Simulation summary

Q: What does DFT-r2SCAN give for Ga substituting for Cu (site 3 of 3) in AgCu3Zn4 (P4/mmm) (1 in 12)?
A: The density of states within about 0.4 eV of the Fermi level is 0.244 states/eV per atom.

Q: What does DFT-r2SCAN give for a neutral Ir vacancy (site 2 of 4) in ZrTa2Ir9 (P4/mmm) (24-atom cell)?
A: The density of states within about 0.4 eV of the Fermi level is 0.579 states/eV per atom.

Task: estimate the WC result for PdCuAl2 (Fm-3m).
Answer: density of states within about 0.4 eV of the Fermi level 0.202 states/eV per atom

Task: estimate the r²SCAN-L result for Ga_Nb in 2H-niobium(IV) sulfide (P6_3/mmc) (site fraction 1/8) (remark: doubtful: the cells may differ in a second way, such as a distortion that only some of them made, so their differences needn't come from the stated change).
Answer: density of states within about 0.4 eV of the Fermi level 0.575 states/eV per atom

Q: What does DFT-HSE06 give for a neutral Pt vacancy (site 2 of 4) in Hf2Pt9Sb (P4/mmm) (24-atom cell)?
A: The density of states within about 0.4 eV of the Fermi level is 0.282 states/eV per atom.

Task: estimate the r²SCAN+SOC result for ZrTi3Au4 (P4mm).
Answer: density of states within about 0.4 eV of the Fermi level 0.554 states/eV per atom

Q: What does DFT-HSE06 give for neutral V_Au in SrAu3Ag2 (P6/mmm) (periodic cell with 36 atoms)?
A: The density of states within about 0.4 eV of the Fermi level is 0.312 states/eV per atom.

Q: What does TM give for Co5Pt3Ni6 (P3m1)?
A: The density of states within about 0.4 eV of the Fermi level is 1.164 states/eV per atom, the spin polarisation near the Fermi level is -67.35 % and the largest spin moment on one atom is 1.876 μB.

Task: estimate the optB88-vdW result for a neutral C-on-B antisite in CaPt2B2C (I4/mmm) (30-atom cell).
Answer: density of states within about 0.4 eV of the Fermi level 0.188 states/eV per atom

Q: What does DFT-r2SCAN give for MgHfZn11 (P-1)?
A: The density of states within about 0.4 eV of the Fermi level is 0.212 states/eV per atom.

Q: What does DFT-r2SCAN give for a neutral Sb vacancy in Zr2Sb (I4/mmm) (30-atom cell)?
A: The density of states within about 0.4 eV of the Fermi level is 0.722 states/eV per atom.

Task: estimate the r²SCAN-L result for Na_Ca in CaPt4Si2 (P4_2/mnm) (site fraction 1/4).
Answer: density of states within about 0.4 eV of the Fermi level 0.417 states/eV per atom

Q: What does DFT-PBEsol give for a neutral Ag vacancy (site 6 of 6) in Ag11CuSn3Sb (Pmm2) (32-atom cell)?
A: The density of states within about 0.4 eV of the Fermi level is 0.279 states/eV per atom.

Q: What does MS-PBEl give for W substituting for Ta in TaNi6Zn (P4/mmm) (1 in 4)?
A: The density of states within about 0.4 eV of the Fermi level is 0.677 states/eV per atom.

Q: What does DFT-r2SCAN give for Co3Ni5 (Cmmm)?
A: The density of states within about 0.4 eV of the Fermi level is 0.932 states/eV per atom, the spin polarisation near the Fermi level is -71.80 % and the largest spin moment on one atom is 1.944 μB.

Q: What does HLE17 give for neutral V_Pd (site 3 of 4) in Pd7Cu4In (P-1) (periodic cell with 24 atoms)?
A: The density of states within about 0.4 eV of the Fermi level is 0.285 states/eV per atom.

Q: What does DFT-r2SCAN give for Ni9Al2Ga (P4/mmm)?
A: The density of states within about 0.4 eV of the Fermi level is 0.638 states/eV per atom, the spin polarisation near the Fermi level is -50.96 % and the largest spin moment on one atom is 0.343 μB.

Q: What does DFT-HSE06 give for a neutral Ga interstitial in YAu3Ga2 (P-1) (24-atom cell)?
A: The density of states within about 0.4 eV of the Fermi level is 0.275 states/eV per atom.

Q: What does DFT-PBEsol give for ZrTi2Al5 (C2/m) (remark: doubtful: it relaxed to a cell whose proportions differ from the given one's by over 8%)?
A: The density of states within about 0.4 eV of the Fermi level is 0.530 states/eV per atom.

Task: estimate the DFT-r2SCAN result for Si_Ga in MnRuFeGa (R3m) (site fraction 1/8).
Answer: density of states within about 0.4 eV of the Fermi level 0.728 states/eV per atom, spin polarisation near the Fermi level -2.16 %, net spin moment of the cell 0.129 μB and largest spin moment on one atom 3.438 μB

Q: What does HLE17 give for Ta2Fe3Ni (R-3m)?
A: The density of states within about 0.4 eV of the Fermi level is 1.087 states/eV per atom, the spin polarisation near the Fermi level is -7.95 % and the largest spin moment on one atom is 2.213 μB.

Q: What does r²SCAN+SOC give for Hf3TaRu4 (P4/mmm)?
A: The density of states within about 0.4 eV of the Fermi level is 0.558 states/eV per atom.

Q: What does r²SCAN+SOC give for a neutral Cu vacancy (site 2 of 3) in CaAg2Cu9 (C2/m) (36-atom cell)?
A: The density of states within about 0.4 eV of the Fermi level is 0.310 states/eV per atom.

Task: estimate the r²SCAN+SOC result for Y2TeS (R3m) (remark: doubtful: the average over energy may be far from the value at the Fermi level itself, and can even change the other way).
Answer: density of states within about 0.4 eV of the Fermi level 0.291 states/eV per atom